DFT results

According to r²SCAN+rVV10, SrHf4N6 (space group Cmcm) has a ρ of 10.32 g/cm3, an energy relative to competing phases of -41 meV per atom and a cohesive energy of 7.12 eV per atom. At the r2SCAN level, Ba3 Ge2 N2 (space group No. 11) shows a ρ of 5.33 g/cm3, an energy relative to competing phases of -28 meV per atom, a cohesive energy of 4.11 eV per atom and a total DOS at the Fermi energy of 0.20 per eV per atom. According to PBEsol, Cu4 Ge1 Sn1 (space group No. 63) has a ρ of 8.69 g/cm3, an energy relative to competing phases of 19 meV per atom and a total DOS at the Fermi energy of 0.34 per eV per atom. At the r2SCAN level, α-CsReO$_4$ shows a ρ of 4.94 g/cm3, an energy relative to competing phases of 10 meV per atom and a cohesive energy of 5.31 eV per atom. Measurements on CsReO4 (orthorhombic H0_4, Pnma) find a density of 4.99 g/cm³. At the r²SCAN+rVV10 level, Ga2 Pb1 Te1 (space group No. 122) shows a ρ of 6.38 g/cm3, an energy relative to competing phases of 185 meV per atom, a cohesive energy of 2.98 eV per atom and a total DOS at the Fermi energy of 0.00 per eV per atom. At the r²SCAN+D4 level, B1 Y1 (space group No. 166) shows a ρ of 4.85 g/cm3, an energy relative to competing phases of 67 meV per atom and a total DOS at the Fermi energy of 0.83 per eV per atom. At the r²SCAN+U level, Ba1 Fe1 O8 P2 (space group No. 12) shows a ρ of 3.93 g/cm3, an energy relative to competing phases of 57 meV per atom and a total DOS at the Fermi energy of 0.24 per eV per atom. At the r2SCAN level, Pd2 S1 Se1 (space group No. 115) shows a ρ of 6.62 g/cm3, an energy relative to competing phases of 35 meV per atom, a cohesive energy of 3.82 eV per atom and a total DOS at the Fermi energy of 0.15 per eV per atom. According to r2SCAN, Mg1 O4 Ti2 (space group No. 160) has a ρ of 4.01 g/cm3, an energy relative to competing phases of 20 meV per atom, a cohesive energy of 6.30 eV per atom and a total DOS at the Fermi energy of 0.33 per eV per atom. Experiment gives Mg1 O4 Ti2 (spinel, Fd-3m) a density of 4.05 g/cm³ (pycnometry). According to vdW-DF3-opt2, 1T'-MoTe$_2$ has a ρ of 7.66 g/cm3, an energy relative to competing phases of 13 meV per atom and a total DOS at the Fermi energy of 0.32 per eV per atom. As measured, it has a density of 7.67 g/cm³ (β, monoclinic). According to r²SCAN+rVV10, Cd2 S1 Se1 (space group No. 122) has a ρ of 5.23 g/cm3, an energy relative to competing phases of 4 meV per atom and a cohesive energy of 2.86 eV per atom. At the r2SCAN level, Ti6Zn5In (space group Immm) shows a ρ of 6.29 g/cm3, an energy relative to competing phases of 9 meV per atom, a cohesive energy of 3.42 eV per atom and a total DOS at the Fermi energy of 0.45 per eV per atom. According to r2SCAN, B2 Ba3 S6 (space group No. 15) has a ρ of 3.52 g/cm3, an energy relative to competing phases of 3 meV per atom and a cohesive energy of 4.96 eV per atom. At the r²SCAN+U level, Br1 Mn1 O2 Sr1 (space group No. 63) shows a ρ of 4.30 g/cm3 and an energy relative to competing phases of -33 meV per atom. At the r²SCAN+D4 level, Al1 Ge1 Te3 (space group No. 148) shows a ρ of 5.38 g/cm3 and an energy relative to competing phases of -5 meV per atom. At the r2SCAN level, Al2 Ge1 Se1 (space group No. 33) shows a ρ of 3.60 g/cm3, an energy relative to competing phases of 20 meV per atom and a cohesive energy of 3.83 eV per atom.